DFT results

We ran transition-state theory on optB88-vdW//r2SCAN+rVV10 on the reaction Mo(CO)6 → Mo(CO)5* + CO* at a full inhibitor layer of 1,3-dimethylimidazol-2-ylidene (bound by IMe → C5H7N2* + ½ H2; 2.6 per nm²), less one molecule per cell, on bare Mo(110) slab (1.54 nm² cell, gas at 10 Pa) (remark: not checked against measurements; from a constrained structure, not a true saddle; with estimated vibrations) and found that its log10(k_rev/s⁻¹) at 250 °C is 9.5 and its log10 of the reactive sticking coefficient at 250 °C is 0.0.
We ran transition-state theory on optB88-vdW//r2SCAN+rVV10 on the reaction [CH2O3S]H* + RuO4 → [CH2O3S]ORuO2(OH)* at a full inhibitor layer of methanesulfonic acid (bound by MeSO3H → CH3SO3* + ½ H2; 5.4 per nm²) on bare Cu(111) slab (1.48 nm² cell, gas at 10 Pa) (remark: not checked against measurements; an unconfirmed saddle; the reference layer relaxed to a lower form; with estimated vibrations) and found that its log10(k_rev/s⁻¹) at 250 °C is -4.4 and its log10 of the reactive sticking coefficient at 250 °C is -12.1.
When the reaction W(CO)6 → W(CO)5* + CO* at a full inhibitor layer of butanethiol (bound by BuSH → C4H9S* + ½ H2; 5.6 per nm²), less one molecule per cell, on clean (100)-oriented TiN surface (1.78 nm² cell, gas at 10 Pa) is calculated with transition-state theory on optB88-vdW//r2SCAN+rVV10 (remark: not checked against measurements; an unconfirmed saddle; other bonds change too; the reference layer relaxed to a lower form; with estimated vibrations), the log10(k_rev/s⁻¹) at 250 °C is 0.7.
We ran transition-state theory on optB88-vdW//r2SCAN+rVV10 on the reaction O-H* + Mo(NMe2)4 → O-Mo(NMe2)3* + HNMe2 (Mo(NMe2)4 = tetrakis(dimethylamido)molybdenum) at a full inhibitor layer of bis(dimethylamino)dimethylsilane (bound by SiMe2(NMe2)2 + H* → SiC4H12N* + C2H7N; 1.8 per nm²), less one molecule per cell, on a-Al₂O₃ slab with 7.2 surface OH per nm² (1.11 nm² cell, gas at 10 Pa) (remark: not checked against measurements; an unconfirmed saddle; one patch of a glass that a learned potential made; the slab has a lower form; with estimated vibrations) and found that its log10(k_rev/s⁻¹) at 250 °C is 7.6 and its log10 of the reactive sticking coefficient at 250 °C is -1.1.
When the reaction RuO4 → RuO3* + O* at a full inhibitor layer of trimethylamine (bound by NMe3 → C3H8N* + ½ H2; 3.2 per nm²) on bare Ru(0001) slab (1.57 nm² cell, gas at 10 Pa) is calculated with transition-state theory on r2SCAN+rVV10 (remark: not checked against measurements; from a constrained structure, not a true saddle; with estimated vibrations), the log10(k_rev/s⁻¹) at 250 °C is 9.2 and the log10 of the reactive sticking coefficient at 250 °C is 0.0.
We ran transition-state theory on rev-vdW-DF2//r2SCAN+rVV10 on the reaction HfCl4 → HfCl3* + Cl* at a full inhibitor layer of tris(dimethylamino)(methyl)silane (bound by SiMe(NMe2)3 → SiC5H15N2* + C2H6N*; 1.3 per nm²) on bare W(110) slab (1.48 nm² cell, gas at 10 Pa) (remark: not checked against measurements; a higher saddle may lie on the way; a product has no bond to the surface, and might desorb; from a constrained structure, not a true saddle; other bonds change too; the inhibitors move aside, over an unknown barrier; the top may be a constrained point on the way into the layer; with estimated vibrations) and found that its log10(k_rev/s⁻¹) at 250 °C is -3.4.
We ran transition-state theory on rev-vdW-DF2//r2SCAN+rVV10 on the reaction [C2H5S]* + Hf(NMe2)4 → NMe2* + [C2H5S]Hf(NMe2)3 (Hf(NMe2)4 = tetrakis(dimethylamido)hafnium) at a full inhibitor layer of ethanethiol (bound by EtSH + OH* → C2H5S* + H2O; 3.3 per nm²) on a-HfO₂ slab with 6.7 surface OH per nm² (1.19 nm² cell, gas at 10 Pa) (remark: not checked against measurements; from a constrained structure, not a true saddle; in the adsorbed product the ligand only bridges to the surface; one patch of a glass that a learned potential made; the products lie above the transition state; with estimated vibrations) and found that its log10(k_rev/s⁻¹) at 250 °C is 7.9.
We ran transition-state theory on optB88-vdW//r2SCAN+rVV10 on the reaction O-H* + Hf(OtBu)4 → O-Hf(OtBu)3* + tBuOH (Hf(OtBu)4 = tetrakis(tert-butoxo)hafnium) at a full inhibitor layer of bis(dimethylamino)dimethylsilane (bound by SiMe2(NMe2)2 + H* → SiC4H12N* + C2H7N; 2.1 per nm²), less one molecule per cell, on a-SiO₂ slab with 4.1 surface OH per nm² (1.45 nm² cell, gas at 10 Pa) (remark: not checked against measurements; one patch of a glass that a learned potential made; the reference layer relaxed to a lower form; the slab has a lower form; with estimated vibrations) and found that its log10(k_rev/s⁻¹) at 250 °C is 9.6, its Arrhenius activation energy for desorption of the gaseous product at 250 °C is 0.28 eV, its log10 k in s⁻¹ for the product desorption step at 250 °C is 11.8 and its log10 of the reactive sticking coefficient at 250 °C is -0.8.